crystal	symmetry	case	method	remark	result
vanadium trifluoride oxide (VOF3)	Cmc21	-	r2SCAN+rVV10	-	formation energy -2.88 eV atom⁻¹
PbCdBr4	P2/c	-	r2SCAN+rVV10	-	density 5.51 g/cm³; signed distance to the hull of all other phases (positive above) 32 meV/atom; E_coh per atom 2.75 eV atom⁻¹
TlSbO4	P21/c	(10-1) surface	DFT (r2SCAN)	-	surface formation energy 0.98 J/m²
Zr2Fe2GeSi	Pmc21	(010) surface	DFT (r2SCAN)	-	surface formation energy 2.28 J/m²
RbBaTa2Nb3O9	P4mm	(001) surface	DFT (r2SCAN)	-	non-dissociative H2 adsorption energy with the r2SCAN functional -0.23 eV
Rb2WSb6O18(IO3)2	P-3m1	-	HSE06+D3	-	theoretical lowest direct bandgap 4.22 eV; density 5.75 g/cm³
lutetium orthoaluminate perovskite	-	-	DFT (r2SCAN)	-	net magnetic moment μ 0.00 Bohr magnetons per atom
Ni2Al3Si	I4/mmm	-	DFT (r2SCAN)	-	net magnetic moment μ 0.00 Bohr magnetons per atom
Zr3O3N2	C2/c	-	DFT (r2SCAN)	-	formation energy -2.77 eV atom⁻¹
CsRbZn8Sb2Te6O32	P-1	-	DFT (r2SCAN)	-	formation energy -1.37 eV atom⁻¹
Ga7AlAs8	F-43m	-	r2SCAN+rVV10	-	density 5.13 g/cm³; signed distance to the hull of all other phases (positive above) 2 meV/atom; E_coh per atom 3.55 eV atom⁻¹
Pd5Sb3	C2/c	(011) surface	DFT (r2SCAN)	-	surface formation energy 0.66 J/m²
Sc4AsSe3	I4/mmm	-	r2SCAN+rVV10	-	K_0 91 GPa
L21 Co2TiGe	-	(110) surface	DFT (r2SCAN)	on (110), with the saddle 0.40 eV below the gas	r2SCAN E_act for surface dissociation of NH3 (gas-phase initial state) 0.00 eV
rhenium triboride (ReB3)	P-6m2	(10-11) surface	DFT-PBEsol	-	surface formation energy 3.78 J/m²
Mg17Zn12	I-43m	(100) surface	DFT (r2SCAN)	-	E_vac − E_F 3.96 eV
HfZr2TiC2N2	Cmmm	-	DFT-PBEsol	-	rigidity modulus 189 GPa; Young's modulus 458 GPa
zinc fluoroberyllate (ZnBeF4)	Pnma	-	DFT (r2SCAN)	-	V/N 11.2 Å³ per atom
stillwellite-type BaBAsO5	-	-	DD-RSH-CAM with spin-orbit coupling	-	theoretical bandgap 8.25 eV
Zn2Ga2S5	P21	-	hybrid DFT (HSE06)	-	theoretical bandgap 3.49 eV
SrY3Si8CN13	P3	-	DFT (r2SCAN)	-	net magnetic moment μ 0.00 Bohr magnetons per atom
Cu5Te4	R-3m	-	r2SCAN+rVV10	-	theoretical bandgap 0.00 eV
InAlS3	Cc	(111) surface	DFT (r2SCAN)	may be polar	surface formation energy 0.48 J/m²
Pb3Ti2O7	Pmm2	-	hybrid DFT (HSE06)	-	theoretical bandgap 2.95 eV
carbonyl sulphide (COS)	R3m	(10-10) surface	r2SCAN+rVV10	-	surface formation energy 0.10 J/m²
RbCa2Th2Ti4VO16	P21/c	-	DFT (r2SCAN)	-	rigidity modulus 54 GPa; Young's modulus 139 GPa
Cs2Lu4MgTe8	Pmma	(100) surface	HSE06, as a correction to r2SCAN+rVV10	-	ionisation potential at the HSE06 level 4.95 eV; depth of the HSE06 conduction band edge below the vacuum level at the most stable surface 3.26 eV
Nb4P2S21	C2	-	hybrid DFT (HSE06)	-	theoretical lowest direct bandgap 2.17 eV; theoretical band gap in the presence of spin-orbit coupling 2.17 eV
Sc4Ge2C	I4/mmm	-	DFT-PBEsol	-	K_0 97 GPa
Ni7PtGa16S32	C2/m	-	r2SCAN+rVV10	-	V/N 19.5 Å³ per atom
Ca7AgZn8O16	Pm	-	r2SCANh	-	theoretical bandgap 1.35 eV
Zr3Ta8C7	P-3m1	(0001) surface	DFT (r2SCAN)	-	surface formation energy 3.07 J/m²